DFT results

When the band of the antisymmetric deformation of CH3 bonded to C (mixed with the antisymmetric deformation of CH3 bonded to N; scissor of CH2 bonded to C and N; 9 modes per cell) at the reacting site after the step Hf(NEtMe)4 → Hf(NEtMe)3* + NEtMe* on bare Ge(100), with buckled dimers (p(2×2)) (1.3 nm² cell) is calculated with rev-vdW-DF2 (remark: the product may have lower forms), the ω_harm (intensity-weighted mean) is 1424 cm⁻¹. When the band of the O-H stretch of weakly hydrogen-bonded OH bonded to Si (the higher in wavenumber of 2 such; 3 modes per cell) at the reacting site before the step O-H* + MoOCl4 → O-MoOCl3* + HCl on α-cristobalite SiO2(101) slab bearing 4.9 single silanols (≡Si-OH) per square nanometer of surface (1.6 nm² surface cell) is calculated with DFT (PBEsol) (remark: such values missed their lab check in r2SCAN+rVV10), the ω_harm (intensity-weighted mean) is 3587 cm⁻¹. We ran r²SCAN+rVV10 on a gain peak (mostly the antisymmetric C-H stretch of CH3 bonded to C) in the infrared difference spectrum (after less before, reacting groups only, field normal to the surface, 20 cm-1 line width) of the step N-H* + Mo(NtBu)2(NMe2)2 → N-Mo(NtBu)2(NMe2)* + HNMe2 on β-Si3N4(0001) with surface densities of 6.0 nm⁻² for NH2 and 6.0 nm⁻² for NH (1.5 nm² surface cell) (remark: such values missed their lab check in r2SCAN+rVV10; the product may have lower forms) and found that its band position (harmonic approximation) is 3097 cm⁻¹. When a complex of carbon at the oxygen position and silicon at the gallium position in β-gallium oxide [C2/m, monoclinic] (charge 0, at a 3-fold site of O and a 4-fold site of Ga, C1 symmetry, local vibrational mode: the 4th highest of 4) is calculated with r2SCAN meta-GGA (remark: its lab check passed, but had no case like this; may lie within the host's longitudinal optical band), the harmonic wavenumber ν̃ is 837 cm⁻¹, the harmonic frequency with the defect's ²⁸Si replaced by ³⁰Si is 831 cm⁻¹ and the harmonic vibrational wavenumber after ¹²C → ¹³C isotopic substitution of the defect's C is 837 cm⁻¹. We ran r²SCAN+rVV10 on the band of the C-C stretch of CH3 bonded to C (mixed with the rock of CH3 bonded to C; skeletal bend at S bonded to C and three W; one mode per cell) at the reacting site after the step EtSH → SEt* + H* (EtSH dissociates at a bond to H) on bare W(110) (1.1 nm² cell) (remark: such values missed their lab check in r2SCAN+rVV10; the product may have lower forms) and found that its band position (harmonic approximation) is 1060 cm⁻¹ and its harmonic band position after H → D exchange is 902 cm⁻¹. When the band of the bend of OH bonded to two Hf (the highest in wavenumber of 4 such; one mode per cell) at the reacting site before the step O-H* + HfCl4 → O-HfCl3* + HCl on OH-terminated amorphous HfO2 (6.7 OH nm⁻²) (1.2 nm² surface cell) is calculated with rev-vdW-DF2 (remark: such values missed their lab check in r2SCAN+rVV10; one small patch, and a learned potential made the glass), the band position (harmonic approximation) is 941 cm⁻¹. We ran DFT (PBEsol) on the band of the Rh-O stretch of O bonded to Mo and Rh (2 modes per cell) at the reacting site after the step MoO2Cl2 → MoO2Cl* + Cl* on clean Rh(111) surface (1.0 nm² surface cell) (remark: such values missed their lab check in r2SCAN+rVV10; the product may have lower forms) and found that its ω_harm (intensity-weighted mean) is 378 cm⁻¹. When beryllium at the gallium position in cubic gallium phosphide (charge -1, Td symmetry, local vibrational mode: the 2nd highest of 3, mostly of atoms other than the defect's Be, in a phonon gap) is calculated with PBEsol at r²SCAN's lattice (remark: its lab check passed, but had no case like this), the harmonic wavenumber for a supercell of 64 lattice sites with single-k-point sampling is 310 cm⁻¹. We ran r²SCAN+rVV10 on the band of the Si-H stretch of SiH3 bonded to C (2 modes per cell) at the reacting site after the step Si2H6(g) → SiH3* + SiH3* (at the two atoms of one dimer (bare Si and bare C)) on otherwise hydrogen-saturated 2×1 silicon (001) surface (2.4 nm² surface cell) (remark: the product may have lower forms) and found that its ω_harm (intensity-weighted mean) is 2196 cm⁻¹, its Morse estimate of the anharmonic vibrational wave number is 2119 cm⁻¹ and its harmonic band position after H → D exchange is 1572 cm⁻¹. When the band of the symmetric Mo-C stretch of CH3 bonded to three Mo (mixed with the rock of CH3 bonded to three Mo; one mode per cell) at the reacting site after the step GaMe3 → GaMe2* + Me* on bare Mo(110) (1.1 nm² cell) is calculated with rev-vdW-DF2 (remark: such values missed their lab check in r2SCAN+rVV10; the product may have lower forms), the band position (harmonic approximation) is 414 cm⁻¹. When the band of the O-H stretch of OH bonded to Al (one mode per cell) at the reacting site after the step O-H* + HfCl4 → O-HfCl3* + HCl on hydroxylated α-Al2O3(1-102) slab bearing 4.1 terminal and 4.1 bridged OH per square nanometer of surface (1.2 nm² surface cell) is calculated with rev-vdW-DF2 (remark: such values missed their lab check in r2SCAN+rVV10; the product may have lower forms), the band position (harmonic approximation) is 3739 cm⁻¹. When a complex of yttrium at the aluminum position and hydrogen at an interstitial site in wurtzite aluminum nitride [P63mc, hexagonal] (charge +1, Cs symmetry, local vibrational mode: the 3rd highest of 4, a bend or wag of H across its bond to N) is calculated with r2SCAN meta-GGA, the harmonic wavenumber ν̃ is 960 cm⁻¹. We ran HSE06 at r²SCAN's lattice on a complex of carbon at the oxygen position and scandium at the hafnium position in HZO [Pc, monoclinic] (polar orthorhombic phase, Hf and Zr in alternate (001) planes, charge +1, at a 3-fold site of O, C1 symmetry, local vibrational mode: the only one, mainly a stretch of O-C) (remark: its lab check passed, but had no case like this; the structure may be metastable in r2SCAN; the ground state's spin is unsure) and found that its harmonic wavenumber for a supercell of 96 lattice sites with single-k-point sampling is 1007 cm⁻¹. We ran HSE06 at r²SCAN's lattice on B on Si's site next to C on Si's site in 3C-SiC [F-43m] (3C polytype, charge 0, Cs symmetry, local vibrational mode: the 3rd highest of 6, mostly of atoms other than the defect's C and B, in a phonon gap) (remark: its lab check passed, but had no case like this) and found that its harmonic wavenumber ν̃ is 714 cm⁻¹. We ran PBEsol at r²SCAN's lattice on silicon at the indium position in CuAu-type InGaAs2 (In and Ga in alternate (001) planes (the real alloy is mostly random), charge +1, D2d symmetry, local vibrational mode: the highest of 2) and found that its harmonic wavenumber for a supercell of 64 lattice sites with single-k-point sampling is 350 cm⁻¹. We ran rev-vdW-DF2 on the band of the bend of OH bonded to Ga (the higher in wavenumber of 2 such; one mode per cell) at the reacting site before the step O-ZrCl3* + H2O → O-ZrCl2(OH)* + HCl (earlier: ZrCl4 binds at O-H and loses Cl as HCl) on OH-terminated amorphous InGaZnO4 (6.9 OH nm⁻²) (1.2 nm² surface cell) (remark: such values missed their lab check in r2SCAN+rVV10; one small patch, and a learned potential made the glass; other bonds also changed, which the equation doesn't show) and found that its band position (harmonic approximation) is 994 cm⁻¹. When a complex of hydrogen at an interstitial site and a native oxygen interstitial in cubic yttrium oxide (charge -1, C1 symmetry, local vibrational mode: the highest of 5, mainly a stretch of O-H) is calculated with r2SCAN meta-GGA (remark: rough, as the stretch pulls hard on its neighbours), the harmonic wavenumber ν̃ is 2781 cm⁻¹, the harmonic vibrational frequency of the deuterated defect (H → D) is 2042 cm⁻¹ and the harmonic LVM frequency with the defect's ¹⁶O replaced by ¹⁸O is 2769 cm⁻¹. We ran RPBE at r²SCAN's lattice on a complex of aluminum at the gallium position and a native nitrogen interstitial in wurtzite gallium nitride [P63mc, hexagonal] (charge 0, C1 symmetry, local vibrational mode: the highest of 6, mainly a stretch of N-N) and found that its harmonic wavenumber ν̃ is 1207 cm⁻¹. When a complex of an oxygen vacancy defect and hydrogen at an interstitial site in alpha-quartz germanium dioxide (charge +1, C1 symmetry, local vibrational mode: the 3rd highest of 4, a bend or wag of H across its bond to O, in a phonon gap) is calculated with HSE06 at r²SCAN's lattice (remark: its lab check passed, but had no case like this), the harmonic wavenumber ν̃ is 724 cm⁻¹. We ran RPBE on C on S's site next to C on S's site in 2H-WS2 [P63/mmc] (2H polytype, at the measured lattice, charge -1, D3h symmetry, local vibrational mode: the 2nd highest of 5, shared by the defect's C and C, 2-fold degenerate) and found that its harmonic wavenumber ν̃ is 676 cm⁻¹. We ran PBEsol at r²SCAN's lattice on Si on La's site next to a vacancy of La in hexagonal La2O3 [P-3m1] (charge -2, C1 but nearly Cs symmetry, local vibrational mode: the 3rd highest of 5) (remark: its lab check passed, but had no case like this) and found that its harmonic wavenumber ν̃ is 790 cm⁻¹. We ran HSE06 at r²SCAN's lattice on a complex of calcium at the zirconium position and nitrogen at the oxygen position in baddeleyite (zirconia) (charge +1, at a 3-fold site of O, C1 symmetry, local vibrational mode: the only one, mainly a stretch of O-N) (remark: its lab check passed, but had no case like this) and found that its harmonic wavenumber ν̃ is 1538 cm⁻¹. We ran DFT (PBEsol) on the band of the rock of NH2 bonded to two Ru (2 modes per cell) at the reacting site after the step N2H4 → NH2* + NH2* (N2H4 dissociates at its N-N bond) on bare Ru(0001) (1.0 nm² cell) (remark: such values missed their lab check in r2SCAN+rVV10; the product may have lower forms) and found that its ω_harm (intensity-weighted mean) is 618 cm⁻¹. When the band of the bend of CH bonded to two C and Ru (the 6th highest in wavenumber of 6 such; 3 modes per cell) at the reacting site after the step RuCp2 → Ru(C5H5)* + C5H5* on bare Al(111) (1.1 nm² cell) is calculated with DFT (PBEsol) (remark: such values missed their lab check in r2SCAN+rVV10; the product may have lower forms), the ω_harm (intensity-weighted mean) is 766 cm⁻¹. We ran HSE06 at r²SCAN's lattice on a complex of oxygen at the arsenic position and hydrogen at an interstitial site in B3 aluminum arsenide (charge +2, Cs symmetry, local vibrational mode: the 2nd highest of 7, a bend or wag of H across its bond to O) and found that its harmonic wavenumber for a supercell of 64 lattice sites with single-k-point sampling is 1095 cm⁻¹. When the band of the rock of CH3 bonded to C (mixed with the wag of CH2 bonded to C and Zn; the 2nd highest in wavenumber of 3 such; one mode per cell) at the reacting site before the step ZnEt* → Zn* + Et* (earlier: ZnEt2 dissociates at its bond to Et) on clean Ir(111) surface (1.0 nm² surface cell) is calculated with rev-vdW-DF2 (remark: such values missed their lab check in r2SCAN+rVV10), the band position (harmonic approximation) is 1105 cm⁻¹. When As on Ga's site next to B on Ga's site in zinc-blende GaAs [F-43m] (charge 0, Cs symmetry, local vibrational mode: the 3rd highest of 3) is calculated with RPBE at r²SCAN's lattice, the harmonic wavenumber for a supercell of 64 lattice sites with single-k-point sampling is 493 cm⁻¹.